Q: What does PET-OMat-S (machine-learned potential) give for Hf3ZrTa4Nb4 (space group Cm)?
A: The vt (polycrystal) is 1.776 km/s and the Debye characteristic temperature from elastic data is 221.4 K.